Nb replacing Zr in Ca1 O6 Y2 Zr1 in R3, rhombohedral was studied in r2SCAN with HSE06 band edges, where its (+/0) donor level above the valence band equals 4.63 eV, its (+/0) donor level below the conduction band equals 1.60 eV, its (0/−) acceptor level above the valence band equals 5.11 eV, its (0/−) acceptor level below the conduction band equals 1.12 eV, its (−/2−) double acceptor level above the valence band equals 5.55 eV and its (−/2−) double acceptor level below the conduction band equals 0.68 eV.

W on Nb's site in ilmenite-type LiNbO3 in R-3 was studied in r2SCAN with HSE06 band edges (remark: further charges may be stable), where its (+/−) transition level above the valence band equals 4.50 eV, its (+/−) transition level below the conduction band equals 1.00 eV, its (−/3−) transition level above the valence band equals 5.16 eV and its (−/3−) transition level below the conduction band equals 0.34 eV.

Within DD-RSH-CAM, Er replacing Si in zinc-blende Ge0.5Si0.5 in F-43m, cubic (remark: 4f levels left out) is found to have a (+/0) donor level above the valence band of 0.16 eV, a (+/0) donor level below the conduction band of 0.85 eV, a (0/−) acceptor level above the valence band of 0.34 eV and a (0/−) acceptor level below the conduction band of 0.66 eV.

Ti replacing Nb in fergusonite lanthanum niobate was studied in r2SCAN with HSE06 band edges, where its (+/−) transition level above the valence band equals 1.15 eV and its (+/−) transition level below the conduction band equals 4.22 eV.

Within r2SCAN with HSE06 band edges, a Cu interstitial defect in beryllia (BeO) in P4_2/mnm, tetragonal (remark: further charges may be stable) is found to have a (3+/2+) triple donor level above the valence band of 0.33 eV.

Within HSE06, a vacancy on the Bi sublattice in Bi1 F1 S2 Sr1 in P4/nmm, tetragonal (remark: By its imaginary polar vibration the perfect crystal would distort at 0 K, and these numbers are for the undistorted form) is found to have a (3+/+) transition level above the valence band of 0.27 eV, a (3+/+) transition level below the conduction band of 0.95 eV, a (+/−) transition level above the valence band of 0.73 eV and a (+/−) transition level below the conduction band of 0.49 eV.

A native O interstitial in Al2 Ge2 O7 in C2/c, monoclinic was studied in HSE06, where its (2+/+) double donor level above the valence band equals 0.57 eV and its (2+/+) double donor level below the conduction band equals 5.06 eV.

Re replacing Mo in In1 Li1 Mo3 O8 in P3m1, trigonal was studied in r2SCAN with HSE06 band edges (remark: further charges may be stable), where its (+/0) donor level above the valence band equals 1.60 eV and its (+/0) donor level below the conduction band equals 1.08 eV.

Ba vacancy in BaMg3(CO3)4 in R32 was studied in HSE06 (remark: further charges may be stable), where its (0/−) acceptor level above the valence band equals 0.89 eV and its (0/−) acceptor level below the conduction band equals 5.93 eV.

A vacancy on the S sublattice in Cu1 Nd1 S2 in P2_1/c, monoclinic (4e (0.41, 0.12, 0.72)) was studied in DD-RSH-CAM (remark: 4f levels left out), where its (2+/0) transition level above the valence band equals 1.20 eV and its (2+/0) transition level below the conduction band equals 1.13 eV.

Sn on Bi's site in Bi2MgSe4 in R-3m was studied in HSE06 (remark: further charges may be stable), where its (+/−) transition level above the valence band equals 0.44 eV and its (+/−) transition level below the conduction band equals 0.76 eV.

Within HSE06, N on P's site in skutterudite IrP3 in Im-3 is found to have a (0/−) acceptor level above the valence band of 0.19 eV, a (0/−) acceptor level below the conduction band of 0.53 eV, a (−/2−) double acceptor level above the valence band of 0.47 eV and a (−/2−) double acceptor level below the conduction band of 0.25 eV.

Within HSE06, Pm replacing Ge in chalcopyrite BeGeP2 (remark: 4f levels left out) is found to have a (+/0) donor level above the valence band of 0.03 eV, a (+/0) donor level below the conduction band of 1.59 eV, a (0/−) acceptor level above the valence band of 0.27 eV and a (0/−) acceptor level below the conduction band of 1.35 eV.

Within HSE06, Sn on Mg's site in Cu2MgSnTe4 in I-4 (remark: further charges may be stable) is found to have a (2+/+) double donor level above the valence band of 0.34 eV, a (2+/+) double donor level below the conduction band of 0.38 eV, a (+/0) donor level above the valence band of 0.63 eV and a (+/0) donor level below the conduction band of 0.08 eV.

Within r2SCAN with HSE06 band edges, Ni replacing Ga in Ba1 Ga4 O7 in Pmn2_1, orthorhombic (at (0.25, 0.19, 0.48) on the 4b Wyckoff position) is found to have a (3+/+) transition level above the valence band of 0.14 eV.

Mn replacing Cu in Cu2 Mo1 Se4 in P-42m, tetragonal was studied in r2SCAN+rVV10 with HSE06 band edges, where its (+/0) donor level above the valence band equals 0.18 eV and its (+/0) donor level below the conduction band equals 1.17 eV.